Simulation summary

Crystal, Symmetry, Case, Theory, Result
In3AsSb2, Cm, Imm2 order, GGA-PBE, a-axis length 7.944 angstrom; cell length b 13.76 angstrom; length of lattice vector c 4.582 angstrom; density 5.377 g/cm³; average nearest-neighbour interatomic distance 2.749 angstrom
ZnSiN2, P-6m2, -, PBE+D3(BJ), ΔHf 0.37 eV per atom